Calculated properties

crystal; space group; case; functional; remark; result
amorphous SiO2 with 4.1 OH per nm²; -; benzotriazole adsorbed, 1.45 nm² cell; optB88-vdW//r2SCAN+rVV10; "not checked against measurements; one patch of a glass that a learned potential made; the slab has a lower form"; energy change on adsorption of the intact molecule (negative if bound) -1.66 eV
gas-phase reaction [Ga(OH)]2 → 2 Ga(OH); -; -; ωB97M(2)//PBE0-D3(BJ); not checked against measurements; dissociation enthalpy at 298 K 111.4 kJ mol⁻¹
a-Si3N4 with 4.3 NH2/nm² and 4.3 NH/nm²; -; "reaction Ru(tmm)(CO)3 → Ru(tmm)(CO)2* + CO (Ru(tmm)(CO)3 = tricarbonyl(trimethylenemethane)ruthenium) at a full inhibitor layer of trichloro(propyl)silane (bound by Si(nPr)Cl3 + H* → SiC3H7Cl2* + HCl; 2.6 per nm²), less one molecule per cell,, A = 1.16 nm², P = 10 Pa"; transition-state theory on ωB97M-V//r2SCAN+rVV10; "not checked against measurements; an unconfirmed saddle; its edge-sharing tetrahedra may be unusually reactive; one patch of a glass that a learned potential made; the slab has a lower form; with estimated vibrations"; "activation energy of the reaction from the adsorbed state, from the local Arrhenius slope at 250 °C 1.81 eV; log10 of the first-order rate constant for reaction of the adsorbed species, in s⁻¹, at 250 °C -4.0; log10(k_rev/s⁻¹) at 250 °C 10.2; lg of the reactive collision probability at the surface at 250 °C -17.2"
reaction H2* → 2 H* on Al/Ni-terminated NiAl(110) precovered with 7.5 Cl per nm²; -; slab area 0.94 × 10⁻¹⁴ cm² per cell; harmonic transition-state theory on optB88-vdW//rev-vdW-DF2; the same calculation in rev-vdW-DF2 missed its lab check on clean surfaces' barriers; "log10(k1/s⁻¹), forward step, T = 200 °C 12.6; log10(k1/s⁻¹), forward step, T = 300 °C 12.7; log10(k1/s⁻¹), forward step, T = 400 °C 12.8; log₁₀(k_−1/s⁻¹), reverse step, per site with θ = 1 for each reacting adsorbate, T = 300 °C 7.1; log10(sr) at 300 °C, with sr the reactive sticking coefficient without blocking by the layer -1.7"
Si; -; substitutional Pd dopant, charge +1, spin 1/2, about C3v symmetry, nucleus: Si with 3 Si at 2.34 Å and 1 Pd at 2.40 Å, with the most spin; r2SCAN on HSE06 geometries; -; Voronoi spin population of the atom 0.271 electrons
gas-phase reaction GeMe3(OMe) → GeMe2(OMe) + Me; -; -; a collision-limit estimate on PBE0-D3(BJ); not checked against measurements; "upper bound on log10(k∞/s⁻¹) at 200 °C -17.1; upper bound on log10(k∞/s⁻¹) at 300 °C -10.8; upper bound on log10(k∞/s⁻¹) at 400 °C -6.5"
H2O/hexagonal La2O3(0001) (clean); -; intact molecule, surface coverage 0.83 nm^-2; RPA@PBEsol//r2SCAN+rVV10; not checked against measurements; energy of adsorption, negative when adsorption is favorable -0.57 eV
Ag; #225; free-standing [110] NW (diameter 0.78 nm), longitudinal transport at 300 K, 8 atoms per period; RPBE on rescaled r2SCAN geometries; not checked against measurements; "ballistic conductance at E − EF = -0.2 eV 5.99 G₀; ballistic conductance at E − EF = -0.1 eV 5.99 G₀; ballistic conductance at E − EF = +0.1 eV 5.23 G₀; ballistic conductance at E − EF = +0.2 eV 5.54 G₀"
amorphous indium gallium zinc oxide with an atomic ratio of In:Ga:Zn = 2:1:1; -; "O atom (neighbours In at 2.06 Å (which has 5 O), In at 2.10 Å (5 O), In at 2.13 Å (6 O); 2.87 Å from the defect) at an O vacancy holding one H (charge -1; as H on metal; the missing O was bonded to 3 In and 1 Ga; nearest metals In at 1.8 Å, In at 2.4 Å, Ga at 2.6 Å, In at 3.5 Å and In at 3.6 Å)"; DFT (r2SCAN); "such values missed their lab check; a learned potential made the glass; it may ionize in a larger cell; metals trap two of the electrons, and in HSE06 such forms are almost never as stable as charge +1; includes a lasting rearrangement of the glass"; "¹⁷O quadrupolar coupling constant C_Q 4.73 MHz; η (EFG) 0.52"
non-defect Zn-O bond near the interface of a-InGaZnO4 covered by a-SiO2; -; 0.6 Å into the amorphous SiO2 from interface 1, total charge 0, reaction: Zn-O + HCl → Zn-Cl + H-O; RPBE; "one path at one site in one model; not checked against measurements"; "forward activation energy 2.97 eV; barrier height for the reverse reaction 0.15 eV; ΔE_rxn 2.82 eV"
MoO(PhEt) adsorbed on Mo(111); -; PhEt: ethylbenzene; rev-vdW-DF2; -; intramolecular Mo–O bond length of the adsorbed species 1.98 Å
a-In-Ga-O (cation ratio In:Ga = 2:1); -; "In atom (bonded to 5 O; 3.72 Å from the defect) at interstitial H (charge -1; as H on metal; nearest metals In at 1.8 Å, In at 2.2 Å, In at 2.5 Å, In at 3.0 Å and In at 3.2 Å)"; DFT (r2SCAN); "not checked against measurements; a learned potential made the glass; usually not the lowest form at this charge; includes a lasting rearrangement of the glass; without the cell's charged background, about 0.2 eV higher per unit of positive charge; with the core hole its sign may differ"; "In 1s binding energy shift in the initial-state approximation, relative to the In mean in the pristine film 0.35 eV; initial-state In 1s core-level binding energy shift relative to the same atom in the defect-free structure 0.09 eV"
Ge_3≡Ge• + H near the HfO2/Ge(001) interface; -; 0.6 Å deep in Ge, interface 2, bottom Ge(001)/HfO2 interface; DFT (r2SCAN); "one site in one model; this method missed its lab check"; "germanium-hydrogen bond length, charge state 0 1.542 Å; harmonic-approximation Ge-H stretch wavenumber ν̃ at q = 0 2021 cm^-1; anharmonically corrected Ge-H stretching frequency, q = 0 1945 cm^-1; harmonic Ge–D stretching frequency, charge state 0 1439 cm^-1; anharmonic Ge-D LVM wavenumber, q = 0 1400 cm^-1"
bare (010) surface of NiSi (space group Pnma, b < a and b < c); -; Cl atom (bonded to Ta, and to Si of the surface) of intact adsorbed TaCl5, θ = 0.89 nm⁻²; PBEsol ΔSCF on r2SCAN+rVV10 geometries; "its lab check passed, but had no case like this; the thin slab distorts; the surface is metastable, as it has a lower form; at best metastable, as a reacted form is lower"; Cl 2p3/2 core-level binding energy (CLBE, Fermi-level reference, aligned to one measured peak) 199.43 eV
tetragonal (P42/nmc) Hf0.5Zr0.5O2 with Mg on 6.25% of the cation sites and compensating vacancies on 3.12% of the O sites; -; clamped to the polar phase's (001) plane at 0% biaxial strain, in its own lowest orientation, one quasi-random Hf15Zr15Mg2O62 cell; DFT (LDA); "not checked against measurements; the tetragonal cell is distorted, and is tetragonal only on average"; orientationally averaged ε∞ 5.19
the aqueous oxidation of the Ge-Si bond of GeH2(SiH3)-SiH3 (a cluster model of SiGe) by H2O2; -; 3 further explicit waters, etchant at 1 mol/L, multistep oxidation; DLPNO-CCSD(T)/CBS//B3LYP-D4 plus ωB97M-V/SMD solvation; "this method missed its lab check; in ωB97M-V/SMD it lies below a neighboring minimum, so is no barrier from that side"; ΔG(separated reactants → TS1) for Si-O formation with 2 H transfers at 25 °C 114.7 kJ mol⁻¹
Hf on Ga's site with added H near the interface of amorphous Al2O3 on amorphous InGaZnO4; -; 3.8 Å into the amorphous InGaZnO4 from interface 1; HISS; "one site in one model; shallow levels aren't counted; includes a wider rearrangement of the stack"; stable charge state across the a-InGaZnO4 band gap 2 e
vacancy-compensated Ni-doped Pca2₁ Hf0.5Zr0.5O2, Ni on 6.25% of cation sites and vacancies on 3.12% of O sites; -; σ = 0, one Hf15Zr15Ni2O62 SQS supercell, coherent polarization reversal with polar/spacer layer exchange; r2SCAN+rVV10; -; "volume per cation site at the transition state 33.45 Å^3; computed band gap (at the transition state) 2.26 eV"
zinc-blende AlAs; F-43m; Ge on Al's site, charge +1; DFT (r2SCAN); -; direction-independent on-site spring constant k of germanium 11.5 eV/Å²
4H-SiC; #186; C-site Ge, 4H polytype, carbon h site, +1 charge state with 1 unpaired spin; DFT (PBEsol); "rough, as its electronic state depends on the k-points; sensitive to a small gap between the defect's levels"; "k_stretch(Ge–Si) for the nearest Si 16.1 eV/Å²; bond-stretching force constant between germanium and each of its 2nd to 4th closest silicon atoms 12.9 eV/Å²"
the reaction CHCHCC* → CHCCC* + H* on Al-terminated Al3Ta(110); -; -; rev-vdW-DF2; the surface itself rearranges; "C-H separation at the saddle point for the dissociating bond 1.36 Å; ν‡ (magnitude of the imaginary frequency, fixed slab) 617 cm^-1; ZPE correction to Ea,fwd -0.14 eV"
ScZn2; #194; -; r2SCAN+rVV10//rev-vdW-DF2; "not checked against measurements; counts from a magnetic state of an element, which rev-vdW-DF2 finds nonmagnetic"; harmonic formation enthalpy at 298 K -0.401 eV atom⁻¹
gas-phase dissociation ZnCl(iPr-amd) → ZnCl + iPr-amd; -; iPr-amd: N,N'-diisopropylacetamidinato; PBE0-D3(BJ)//ωB97X-D3(BJ); not checked against measurements; bond dissociation energy (BDE) at 0 K 3.68 eV
Br substituting for one Al atom in the top layer of Al/Sc-terminated Al3Sc(111); -; optimized geometry has Br off its nominal site; rev-vdW-DF2; "this method missed its lab check on pure metals; metastable, as the impurity lies lower away from the site"; "substitution energy of Br for Al (Br referenced to gas-phase HBr minus ½ H2, Al to solid Al) -0.75 eV; energy change on moving the impurity to this site from an equivalent site 4.9 Å below the surface -2.28 eV"
the gas-phase ion-pair formation e⁻ + RuOF → RuF⁺ + O⁻ + e⁻; -; -; PBE0-D3(BJ)//ωB97X-D3(BJ); "not checked against measurements; a ground state's spin is unsure"; thermochemical threshold at 0 K 11.73 eV
fluorinated α-Al2O3(0001) with 15.3 F/nm²; -; ligand transfer F* + AlCl(CH3)2 → CH3* + AlFCl(CH3), which hands CH3 to a top Al atom (originally bonded to 3 O and 3 F), periodic surface cell, 1.37 nm² in area; RPBE//r2SCAN+rVV10; "r2SCAN+rVV10 missed its lab check on barriers; a surface atom is also pulled from its site"; "forward activation barrier starting from the adsorbed reactant 1.81 eV; ETS − E_separated reactants 2.02 eV; barrier for the reverse step, starting from the adsorbed products 1.26 eV"
CoSi; #198; (100) surface plane, outer planes as cut: Co/Si/CoSi/Co at depths of 0.0/0.1/0.9/2.2 Å; optB88-vdW//rev-vdW-DF2; not checked against measurements; γ_surf 1.95 J/m^2
clean (110) surface of RuAl; -; "C atom (bonded to 3 H and N; one of 6 alike) of intact adsorbed Ta(NMe2)5, θ = 1.00 nm⁻²"; r2SCAN ΔSCF on r2SCAN+rVV10 geometries; "its lab check passed, but had no case like this; at best metastable, as a reacted form is lower"; C 1s core-level binding energy (CLBE, Fermi-level reference, aligned to one measured peak) 285.51 eV
the reaction SiClCH3* → SiCH3* + Cl* on Si-terminated C49-TiSi2(021) (axes a < c < b); -; -; harmonic transition-state theory on rev-vdW-DF2; this method missed its lab check on barriers; "log10(k1/s⁻¹), forward step, T = 200 °C 9.9; log10(k1/s⁻¹), forward step, T = 300 °C 10.3; log10(k1/s⁻¹), forward step, T = 400 °C 10.7; log₁₀(k_−1/s⁻¹), reverse step, per site with θ = 1 for each reacting adsorbate, T = 300 °C 4.7"
solid Zn2(C10H24N3O)2(Et)2 (C10H24N3O has SMILES CN(C)CC([O-])(CN(C)C)CN(C)C); -; P-1 molecular crystal with 1 formula unit in the primitive unit cell; rev-vdW-DF2; "this method missed its lab check on differences between like compounds; melting and decomposition are ignored; this method overstates metal-organics' vapor pressures, on average over tenfold; this functional's sublimation energies depend on the pseudopotentials"; "log10 of the vapor pressure in Pa at 25 °C -4.3; log10 of the vapor pressure in Pa at 100 °C 0.1; log10 of the vapor pressure in Pa at 150 °C 2.2; log10 of the vapor pressure in Pa at 200 °C 3.8; temperature giving 1 Torr saturation vapor pressure over the solid 421 K"
O3 over Ru(0001) partly covered by a (2×2) O adlayer of one-quarter monolayer in hcp threefold hollows; -; coverage 0.99 per nm², reacted: split into O (on Ru) and O2 (on Ru), 1 O-O bond opened; r2SCAN+rVV10; "not checked against measurements; other products may be lower"; reactive adsorption energy from the gas (negative if exothermic) -6.36 eV
2×1-reconstructed (100) face of germanium with each row consisting of identically oriented OH–Ge–Ge–H dimers; -; "band of the skeletal bend at Mo bonded to Cl and three O (the higher in wavenumber of 2 such; one mode per cell) at the reacting site after the step O-H* + MoO2Cl2 → O-MoO2Cl* + HCl, computational cell 1.3 nm² in area"; DFT (PBEsol); "not checked against measurements; the product may have lower forms"; out-of-plane IR intensity per cell 1.1 km/mol